First-principles data

RPBE on r2SCAN+rVV10 geometries gives a short-circuited WN(0001)/ZnO(0001)/WN(0001) capacitor with a wurtzite film and N-terminated electrodes (8 cation planes thick, NiAs-type WN strained to fit the film, abrupt single-domain model) (remark: not checked against measurements; an electrode reconstructed; a band edge is near the Fermi level in r2SCAN+rVV10, so carriers may spill into the film) an out-of-plane electric field in the film (negative if it opposes the polarization) of 1.5 MV/cm.
harmonic transition-state theory on optB88-vdW//rev-vdW-DF2 predicts that the reaction WCl5* → WCl4* + Cl* on Si-terminated tetragonal WSi2(112) precovered with 7.2 H per nm² (1.24 nm² cell) (remark: the same calculation in rev-vdW-DF2 missed its lab check on clean surfaces' barriers; the layer rearranges into a higher form than its reference, and a lower one may exist; the surface itself rearranges; may be too fast, as any rise to the separated fragments isn't counted) has a log10 of the forward rate constant in s⁻¹ (200 °C) of 7.5, a log10 of the forward rate constant in s⁻¹ (300 °C) of 8.3 and a log10 of the forward rate constant in s⁻¹ (400 °C) of 8.9.
r2SCAN-D4/SMD//B3LYP-D4 predicts that the aqueous reaction H3PO4 + Zn(OH)(SeH)(H2O)2 → Zn(OH)(OP(O)(OH)2)(H2O)2 + SeH2 (undissociated molecules at 1 mol/L in pure water, no explicit solvent) (remark: checked against only a few measurements) has a Gibbs energy of reaction at 25 °C of -9.5 kJ/mol.
LAK on r2SCAN geometries predicts that an O atom (bonded to 5 Zn; to 4 Zn without the defect; 2.65 Å from the defect) at interstitial H (charge -1; as H on metal; nearest metals Zn at 1.7 Å, Zn at 1.8 Å, Zn at 2.4 Å, Zn at 3.0 Å and Zn at 3.3 Å) in amorphous oxide of In and Zn in the atomic ratio 1:3 (remark: such values missed their lab check; a learned potential made the glass; it may ionize in a larger cell; usually not the lowest form at this charge) has a quadrupole coupling C_Q of ¹⁷O of -2.71 MHz.
r2SCAN+rVV10 gives the band of the Si-O stretch of OH bonded to Ir and Si (one mode per cell) at the reacting site after the step O-H* + Ir(EtCp)(cod) → O-Ir(cod)* + EtCpH (cod = 1,5-cyclooctadiene) on (101) surface of α-cristobalite SiO2 with 4.9 Q³ silanols/nm² (1.6 nm² cell) (remark: the product may have lower forms) a mean length of the stretching bonds of 1.666 Å, a Cartesian force constant between the bond's two atoms (along the bond) of 20.2 eV/Å² and a share of the named motion in the band of 64 %.
DD-RSH-CAM predicts that Re_{Al} in Al7 B1 N8 (Cm) (an ordered alloy, on the 4b site with 4 N neighbours at a mean 1.90 Å) has a zero phonon line (hole capture at charge +1) of 3.08 eV, a relaxation energy (hole capture at charge +1) of 1.21 eV, a mean phonon energy (hole capture at charge +1) of 68 meV, a lower bound on the Huang Rhys factor (hole capture at charge +1) of 17.8, a classical barrier to nonradiative capture (hole capture at charge +1) of 0.73 eV and an emission peak if radiative (hole capture at charge +1) of 1.88 eV.
PBEsol on rescaled r2SCAN geometries predicts that bromine trapped by the osmium vacancy in Al1 Os1 (Pm-3m) (Br next to 8 Al and 6 Os) (remark: not checked against measurements; the small cell strains the interstitial, raising its energy) has a binding energy of interstitial Br to the vacancy (positive if they attract, without zero-point energy) of 6.01 eV and a binding energy of interstitial Br to the vacancy (positive if they attract, with zero-point energy from r2SCAN) of 6.04 eV.
r2SCAN+rVV10 gives tetragonal (P42/nmc) HfO2 with Sr on 6.25% of the cation sites and W on 6.25% of the cation sites (stress-free, one quasi-random Hf28Sr2W2O64 cell) (remark: the tetragonal cell is distorted, and is tetragonal only on average) an effective coordination number of Sr of 7.8, a mean bond length of Sr of 2.438 Å, an effective coordination number of Hf of 6.7, a mean bond length of Hf of 2.137 Å, an effective coordination number of W of 4.6 and a mean bond length of W of 1.854 Å.
PBEsol ΔSCF on r2SCAN+rVV10 geometries predicts that a Zr atom (in C6H18N3Zr; bonded to 3 N, and to 3 O of the surface) of the adsorbed product of the step O-H* + Zr(NMe2)4 → O-Zr(NMe2)3* + HNMe2 on amorphous HfO2 with 6.7 OH groups/nm² (coverage 0.84 per nm²) (remark: its lab check passed, but had no case like this; one small patch, and a learned potential made the glass; its calibration, in a metal, may not carry over; the product may have lower forms; less sure for a transition metal in a compound) has a core-level Zr 3d5/2 binding energy (from the vacuum level of the adsorbate-free surface, calibrated to one measured line) of 184.58 eV.
rev-vdW-DF2//r2SCAN+rVV10 predicts that the reaction Sn(HCOO)3* + F* + HCOOH(g) → Sn(HCOO)4* + HF(g) at a top Sn atom (originally bonded to 5 O and 1 F) on fluorinated rutile SnO2(110), with 9.3 F per nm² (1.29 nm² cell) (remark: not checked against measurements; a state may be metastable; sensitive to the slab's thickness) has a reaction energy of the ligand's uptake of 1.27 eV.
r2SCAN+rVV10 gives Ag_n (n = 5) on O-precovered W(110) (½ ML O in threefold hollows, 2×1 periodicity) (lowest flat-lying form) (remark: the flat form isn't level) a shortest Ag-Ag distance within the cluster of 2.75 Å, a shortest distance to a surface O atom of 2.48 Å, a net Bader charge on the cluster of -0.06 e, a net Hirshfeld spin moment on the cluster of 0.0 μB and an adhesion energy against the free cluster frozen in this shape (positive if bound) of 7.05 eV.
HSE06 on r2SCAN geometries gives a Zn atom (bonded to 4 O; to 5 O without the defect; 2.68 Å from the defect) at an O vacancy holding one H (charge +1; as H on metal; the missing O was bonded to 3 In and 1 Zn; nearest metals In at 1.9 Å, In at 2.3 Å, In at 2.3 Å, Zn at 2.7 Å and In at 3.3 Å) in amorphous oxide of In and Zn in the atomic ratio 2:1 (remark: such values missed their lab check; a learned potential made the glass) a quadrupole coupling C_Q of ⁶⁷Zn of 30.5 MHz.
ωB97M-V/SMD//B3LYP-D4 gives the second intermediate in the aqueous cleavage of the Si-N bond of Si(NHSiH3)2(NH2)-NH2 (a cluster model of silicon nitride) by two HF (3 further explicit waters, etchant at 1 mol/L, its parts already together, associative path; at this point: adduct) a Si-N Wiberg bond order (bond to the leaving group) of 0.47, an intrinsic atomic orbital charge on the central Si of 1.78 e, an intrinsic atomic orbital charge on the leaving N of -0.79 e and a Si-F Wiberg bond order (new bond) of 0.46.
ωB97M-V//ωB97X-D3(BJ) predicts that gaseous MoCl4(NiPr2) (name: tetrachloro(diisopropylamido)molybdenum) (remark: not checked against measurements) has an adiabatic electron affinity of 3.49 eV.
ωB97X-D3(BJ) predicts that the gas-phase insertion CuCl + SiHCl → Cu(SiHCl2) has a Cu-Cl distance (broken bond, in the product) of 3.55 Å, a Cu-Cl Mayer bond order (broken bond, in the product) of 0.03, a Cu-Si distance (new bond in the product) of 2.24 Å, a Cu-Si Mayer bond order (new bond in the product) of 1.05, a Si-Cl distance (new bond in the product) of 2.07 Å and a Si-Cl Mayer bond order (new bond in the product) of 1.11.
r2SCAN with semicore states predicts that an O atom (bonded to 3 Ga at 1.86 to 1.88 Å) (the 2nd highest in coupling of 3 such) in amorphous oxide of Ga and Zn in the atomic ratio 2:1 (defect-free, quenched sample 8) (remark: such values missed their lab check; a learned potential made the glass) has a quadrupole coupling C_Q of ¹⁷O of 5.52 MHz.
HISS gives Sc_{Hf} in Hf1 O4 Zr1 (Pc) (net spin 2 μB at charge +1 and 1 μB at charge 0) (remark: the same atoms are lower as another defect; the host itself traps this carrier about as well; this method missed its lab check) a transition level above valence band (+1/0) of 1.03 eV and a transition level below conduction band (+1/0) of 5.46 eV.
r2SCAN ΔSCF on HSE06 geometries predicts that a Si atom (bonded to 1 F at 1.68 Å, 1 O at 1.69 Å, 2 Si at 2.47 to 2.61 Å and 1 Ge at 2.47 Å; bonded to the added F; 0.1 Å into the amorphous SiO2 from the Si0.75Ge0.25/SiO2 interface at the channel's upper face) at an O vacancy with added F (charge -1; 0.6 Å into the amorphous SiO2 from the Si0.75Ge0.25/SiO2 interface at the channel's upper face) in a stack of HfO2/SiO2/Si0.75Ge0.25(001) (channel strained to Si) (remark: atoms' shifts narrowly missed their lab check; one small model of the interface; the alloy is an ordered stand-in; the frozen core made Si's shifts 12% too large in test molecules) has a core-level Si 2p binding-energy shift (relative to the same atom without the defect) of -0.64 eV.
optB88-vdW//rev-vdW-DF2 predicts that CH2CH2I* on Rh(111) with C5H5 preadsorbed at 1.9 nm⁻² (1.57 nm² cell) (remark: the same calculation in rev-vdW-DF2 missed its lab check on clean surfaces; an adsorbed state may be short-lived) has a formation energy (against CH4(g), HI(g) and H2(g)) of 0.65 eV.
r²SCAN predicts that a Ga atom (bonded to 4 O; 3.97 Å from the defect) at an O vacancy holding one H (charge +1; as H on metal; the missing O was bonded to 1 Ga and 3 Zn; nearest metals Ga at 1.8 Å, Zn at 2.0 Å, Zn at 2.5 Å, Zn at 2.7 Å and Ga at 3.2 Å) in amorphous oxide of Ga and Zn in the atomic ratio 1:5 (remark: not checked against measurements; a learned potential made the glass; without the cell's charged background, about 0.2 eV higher per unit of positive charge; with the core hole its sign may differ) has an initial-state Ga 1s binding-energy shift (relative to its element's mean in the defect-free film) of -0.18 eV and an initial-state Ga 1s binding-energy shift (relative to the same atom without the defect) of -0.04 eV.
PBEsol on r2SCAN+rVV10 geometries gives a polar Pca2_1 Hf0.5Zr0.5O2(001) slab between the (110) faces of two molybdenum electrodes shorted together (8 cation planes thick, ordered alloy, bcc Mo strained to fit the film, abrupt single-domain model, polarization counted from cubic fluorite, with Ti in place of all the outermost cations at its top interface) (remark: not checked against measurements; such voltages were far off in lab checks, mostly with the wrong sign) a built-in voltage (top electron barrier minus bottom, at zero displacement field) of 0.05 V.
HSE predicts that oxygen vacancy near the a-La2O3/a-SiO2 interface (4.6 Å into the amorphous SiO2 from interface 2, at a site bonded to 2 Si) (remark: one site in one model; this method missed its lab check; includes rebonding) has a mass-weighted displacement ΔQ between the charge states (0/-2) of 13.5 amu^½ Å.
HSE06 ΔSCF gives an O atom (bonded to 1 B at 1.35 Å and 1 Si at 1.67 Å with an angle of 136°; bonded to the added B; 0.3 Å into the Si from the Si/SiO2 interface at the channel's lower face) at a Si dangling bond (backed by two Si and one O) with B in place of the Si (charge 0; 1.0 Å into the Si from the Si/SiO2 interface at the channel's lower face) in a stack of La-doped HfO2/SiO2 on Si(001) (remark: atoms' shifts narrowly missed their lab check; one small model of the interface) a core-level O 1s binding-energy shift (relative to the same atom without the defect) of 0.45 eV.
HSE06 on r2SCAN geometries predicts that an H atom (of a hydroxyl; nearest O at 0.984 and 1.91 Å; its O has Zn at 2.10 Å (which has 4 O), In at 2.24 Å (6 O), In at 2.30 Å (6 O)) at interstitial H (charge +1; as a hydroxyl; nearest metals Zn at 2.4 Å, Zn at 2.4 Å, In at 2.5 Å, In at 2.6 Å and In at 2.7 Å) in amorphous oxide with a metal composition of In:Ga:Zn = 2:1:3 (remark: such values missed their lab check, which had only other elements; a learned potential made the glass) has a quadrupole coupling C_Q of ²H of 0.241 MHz and a field-gradient asymmetry η of 0.07.
r2SCAN+rVV10 predicts that the band of the up-and-down vibration of H bonded to three Mo (mixed with the in-plane vibration of H bonded to three Mo; the lower in wavenumber of 2 such; one mode per cell) at the reacting site before the step SiH2* → SiH* + H* (earlier: SiH4 dissociates at its bond to H, then the fragment gives H to the face) on bare molybdenum (110) substrate (1.1 nm² cell) has a share of the named motion in the band of 78 %.
RPBE//rev-vdW-DF2 predicts that N2O adsorbed on Ir(111) precovered with 7.8 Cl per nm² (1.03 nm² cell) (remark: the search may have missed a lower arrangement of the layer; a rough estimate, and no saddle) has an energy to press the molecule through the layer, relative to the gas of 0.69 eV.
r²SCAN predicts that the recoil ejection of GeF from the surface of surface formed when 3.1 F atoms per nm² are added to clean Ge(100) with p(2×2) dimer buckling (kick along the outward normal to the group GeF as a whole, which has 3 Ge-Ge bonds to the surface and whose Ge lies 1.67 Å below the highest atom, 1.28 nm² cell at 0 K) (remark: Bader's method divides the host's own bonds unreliably) has a Bader charge of the kicked Ge (before the kick) of 0.63 e and a mean Bader charge of the Ge bonded to it (before the kick) of 0.16 e.
r²SCAN gives an O atom (bonded to 4 In and 1 Zn; 3.94 Å from the defect) at interstitial H (charge -1; as a hydroxyl; nearest metals In at 2.4 Å, In at 2.7 Å, In at 2.8 Å, Ga at 2.9 Å and In at 3.4 Å) in amorphous oxide with a metal composition of In:Ga:Zn = 10:1:1 (remark: not checked against measurements; a learned potential made the glass; the structure isn't a minimum in HSE06; it may ionize in a larger cell; metals trap two of the electrons, and in HSE06 such forms are almost never as stable as charge +1; includes a lasting rearrangement of the glass; without the cell's charged background, about 0.2 eV higher per unit of positive charge; with the core hole its sign may differ) an initial-state O 1s binding-energy shift (relative to its element's mean in the defect-free film) of 0.40 eV and an initial-state O 1s binding-energy shift (relative to the same atom without the defect) of 0.22 eV.
r2SCAN on r2SCAN+rVV10 geometries gives the reaction Si-O + HF → Si-F + H-O of one molecule with one Si-O bond in a-La2Si2O7 (at one 1.61 Å bond picked for a low transition state, with the attacked Si bonded to 4 O, and the leaving O to 1 Si and 2 La at angles of 121° and 125° to the bond) (remark: not checked against measurements; a learned potential made the glass; other bonds change too; the search is unsure in glasses with a metal) an energy of the molecule beside the bond before it reacts (relative to the free gas and the empty glass) of -0.45 eV.
ωB97X-D3(BJ) predicts that gaseous Pt(CH2CHCH2)(N(CH3)2) has a dipole moment of 0.74 D.
r2SCAN on HSE06 geometries gives La on Hf's site next to a vacancy of O in HfSiO4 (I41/amd) (charge -2, spin 1/2, about Cs symmetry, nucleus: O with 1 Si at 1.70 Å and 2 Hf at 2.09 to 2.28 Å, 2.28 Å from the atom with the most spin) (remark: in a test radical the isotropic part was over 25% off the all-electron value) an isotropic ¹⁷O hyperfine coupling a of 12.5 MHz and an axial ¹⁷O hyperfine coupling b (A∥ = a + 2b) of 0.55 MHz.
optB88-vdW predicts that trifluoroacetylacetone (enol) adsorbed on bare C54-TiSi2(001) (coverage 0.64 per nm², intact) (remark: the thin slab distorts; the surface is metastable, as it has a lower form) has a shortest bond from adsorbate O to surface Ti of 1.90 Å.